Computed values

Q: What does r²SCAN give for Mg2TiGeO6 (R3, rhombohedral) (remark: doubtful: it includes the strain energy of another functional's geometry)?
A: The energy of mixing from MgTiO3 and MgGeO3 in the R-3 structure is 25.54 meV/atom.